Computed values

When Pd2SnBi2 in P-3m1 is calculated with r2SCAN+rVV10, the mass density is 10.19 g/cm³, the formation energy ΔEcp relative to the most competing phases is 116 meV atom⁻¹, the cohesive energy Ec is 3.72 eV per atom and the density of states at the Fermi level is 0.34 per eV per atom. When Al5GeV3SiO16 in P1 is calculated with HSE06, the formation energy is -2.78 eV per atom. We ran r2SCAN+rVV10 on monoclinic Fe3TaSe5 in P21/m, #11 and found that its theoretical band gap is 0.00 eV. When the (011) surface of Ca2AuRuO6 in Imma is calculated with r2SCAN (remark: may be polar), the surface energy σ is 1.19 J/m². We ran r2SCAN+U on rhombohedral CuInO3 in R3c, #161 and found that its theoretical smallest direct gap is 1.14 eV. When orthorhombic MgFeAg2 in Pmma, #51 is calculated with r2SCAN, the mass density is 7.57 g/cm³, the formation energy ΔEcp relative to the most competing phases is 71 meV atom⁻¹, the cohesive energy Ec is 3.08 eV per atom and the density of states at the Fermi level is 0.42 per eV per atom. In the lab, KNO3 (Pnma) shows a formation enthalpy of -494.63 kJ/mol, or -1.0253 eV/atom (α, orthorhombic, G0_2, 298 K). When KNO3 phase II is calculated with r2SCAN+rVV10, the formation energy is -1.11 eV per atom. When tetragonal Fe7Co8Sn in I4/mmm, #139 is calculated with r2SCAN, the B0 is 190 GPa. When monoclinic PtAu2O5 in C2/m, #12 is calculated with r2SCAN, the average volume per atom is 15.3 Å^3/atom. We ran HSE06 on Ag6O(SeO4)2 in Fm-3m and found that its formation energy is -0.37 eV per atom. We ran r2SCAN on hexagonal CuZr2MoN4 in P63/mmc, #194 and found that its formation energy is -0.93 eV per atom. When cubic Mn3O2(OH)2 in I213, #199 is calculated with r2SCAN+U, the maximum on-site magnetic moment is 4.00 μ_B, the μ_0M_s is 0.00 T and the energy of the lowest non-ferromagnetic order relative to the ferromagnetic state is -79 meV per magnetic atom. When SrNi(SeO4)2 in R-3 is calculated with r2SCAN+U, the average volume per atom is 12.7 Å^3/atom. When tetragonal Ti9V2Co2NiC11 in P4/mmm, #123 is calculated with r2SCAN, the shear modulus G is 160 GPa and the Young modulus is 395 GPa. We ran diffusion Monte Carlo on cohesion (with LDA's fixed nodes) on calcite-type ScBO3 in R-3c, #167 and found that its DMC atomization energy per atom is 6.99 eV per atom. When monoclinic FeMoO4 in P2/c, #13 (start: r²SCAN+U) is calculated with spin-polarised G₀W₀@r2SCAN+U (with r2SCAN+U's spin-orbit coupling added), the E(lowest unoccupied d) − EC (G₀W₀/r²SCAN+U, with SOC) is 0.00 eV.